First-principles data

| compound | symmetry | system | functional | result |
|---|---|---|---|---|
| Li2MgCdAl2P4 | I-4, no. 82 | - | r2SCAN | ρ_calc 2.84 g/cm^3; ΔE vs. competing phases 52 meV atom⁻¹; cohesive energy (E_coh) 3.35 eV per atom |
| CaV3O7 | Pnma, no. 62 | - | r²SCAN+U | ρ_calc 3.53 g/cm^3; ΔE vs. competing phases 1 meV atom⁻¹ |
| CaAu(BF4)F6 | P3, no. 143 | - | HSE06 | theoretical E_gap 4.52 eV |
| BeGeSi29N40 | P1, no. 1 | - | r2SCAN | shear modulus 133 GPa; elastic modulus 339 GPa |
| CsAgHfTe3 | Cmcm | (130) surface | r²SCAN+rVV10 | surface energy 0.36 J/m² |
| Ba3Fe2Ta6O21(20-1) | C2/c, no. 15 | - | r²SCAN+U | surface energy 0.99 J/m² |
| ScGeCl | P4/nmm, no. 129 | - | r²SCAN+rVV10 | bulk modulus B_0 69 GPa |
| InGaAsP | R3m, no. 160 | - | r2SCAN | ρ_calc 4.97 g/cm^3; ΔE vs. competing phases 44 meV atom⁻¹; cohesive energy (E_coh) 3.29 eV per atom |
| Hf5Ge4(121) | Pnma, no. 62 | - | r2SCAN | vacuum work function 4.21 eV |
| NiPt3Al6(01-12) | P3m1, no. 156 | no spin | r2SCAN | surface energy 1.44 J/m² |
| Sc5MgCu4 | P4/m | (310) surface | r2SCAN | surface energy 1.41 J/m² |
| Hf12Si13 | P2/m, no. 10 | - | r2SCAN | ρ_calc 9.76 g/cm^3; ΔE vs. competing phases 43 meV atom⁻¹; cohesive energy (E_coh) 6.26 eV per atom; density of states at the Fermi level 0.25 per eV per atom |